First-principles data

compound	space group	system	functional	remark	result
InLiO (indium lithium oxide)	P4/mmm	(001) plane strained biaxially by -0.75%	PBEsol	without LO-TO splitting	highest-frequency Γ mode without LO–TO splitting 371 cm⁻¹
MgZn₅O₆ (magnesium zinc oxide)	P3m1	uniaxial strain ε = -2% along [1-100]	HSE06@PBE	-	calculated bandgap energy 2.77 eV